Simulation summary

CrPt7 (space group Fm-3m); HSE (remark: doubtful: the cells may be in different spin or electronic states, so their differences needn't come from the stated change); spin polarisation near the Fermi level: 12.69 %
La-Au-Al compound La₂Au₇Al₃ (space group P2/m, No. 10), Ga_{Al} (next to 2 Al and 6 Au), 1 in 6; OFR2; density of states within about 0.4 eV of the Fermi level: 0.455 states/eV per atom
Ag₂HgSnS₃Te (space group Cm, No. 8); HSE; volume: 26.9 Å³ per atom
Ru2CuAl3 (space group P4/mmm), neutral O interstitial, 24-atom cell, from the pure elements; HSE (remark: doubtful: it includes the strain energy of another functional's geometry); defect formation energy: -1.98 eV
Ba-Pd-Sn-Bi compound Ba₂Pd₄Sn₃Bi (space group P-4m2, No. 115), Cd_{Sn} (4-fold site), 1 in 9; BEEF-vdW; density of states within about 0.4 eV of the Fermi level: 0.528 states/eV per atom
Ti₂NbSb (titanium niobium antimonide) (space group P4/mmm, No. 123); r2SCAN+SOC; energy of formation: -0.40 eV per atom
Zr₂Ti₂VC₅ (zirconium titanium vanadium carbide) (space group R-3m, No. 166); r²SCAN; lattice constant a: 3.156 Å; lattice constant c: 38.39 Å
ScNb2Si2 (space group P4/mbm); r²SCAN; density of states within about 0.4 eV of the Fermi level: 0.458 states/eV per atom
Pb4S3Se (space group Cmmm), neutral Se-on-S antisite (site 2 of 2), 32-atom cell, from the pure elements; rVV10 (remark: doubtful: it includes the strain energy of another functional's geometry); defect formation energy: 0.29 eV
Ta2W4Mo (space group Cm), (010) surface, 11.2 Å film; EAM (force field); surface energy: 2.36 J/m²
Hf-Co-Sn compound HfCoSn (space group P-62c, No. 190), Sn_{Co}⁰ (9-fold site), 36-atom cell, from the pure elements; HSE (remark: doubtful: it includes the strain energy of another functional's geometry); defect formation energy: 3.78 eV
Sn2WMoS8 (space group P-6m2); r2SCAN+rVV10; energy of formation: -0.55 eV per atom
Nb8Ir (space group Fmmm), (001) surface, 13.7 Å film; DFT-LDA; density of states within about 0.2 eV of the Fermi level: 0.955 states/eV per atom
La5PSb4 (space group I4/mmm), (100) surface, 9.0 Å film; r2SCAN+D4; electron affinity: 3.43 eV
W₂Mo₃S₆Se₄ (space group Cm, No. 8); rVV10; computed smallest direct gap: 1.212 eV
Ba-Zn-In compound Ba₄ZnIn₂ (space group I4/mmm, No. 139), Ga_{Zn}, 1 in 4; mBEEF; density of states within about 0.4 eV of the Fermi level: 0.888 states/eV per atom
Co₂AlSi₂ (cobalt aluminum silicide) (space group P-3m1, No. 164), In_{Si}, 1 in 18; r²SCAN; lattice constant a: 3.914 Å; lattice constant c: 4.622 Å; mean distance from the doped site to its 11 nearest neighbours: 2.661 Å; change in volume per atom: 1.912 %
ScIn₂Al₂N₅ (scandium indium aluminum nitride) (space group Cm, No. 8), V_{Al}⁰ (site 2 of 2), 30-atom cell; r²SCAN; mean outward shift of the defect site's first shell of neighbours: 0.197 Å; largest shift of a host atom: 0.272 Å
RbIrPoO6 (space group P312); r2SCAN-L; largest spin moment on one atom: 1.053 μB
MgTi2C (space group R-3m), (11-20) surface, 6.1 Å film; AM05; work function: 2.73 eV
Ru₃GeSi₂ (space group P4/mmm, No. 123), (1 1 0) face, 4.2 Å film; PET-MAD-S 1.6 (machine-learned potential); surface energy: 1.81 J/m²
Ca2MnO4 (space group Pbam), (010) surface, 13.9 Å film; HSE; electron affinity: 2.62 eV
NaLi₂LaP₂ (sodium lithium lanthanum phosphide) (space group P-3m1, No. 164), (11-20) face, 8.6 Å film; HSE12; ionization potential: 4.13 eV
Hf₃ZrSe₃Te₅ (space group P3m1, No. 156), Cl_{Te} (site 1 of 5), 1 in 20; rVV10; density of states within about 0.4 eV of the Fermi level: 0.302 states/eV per atom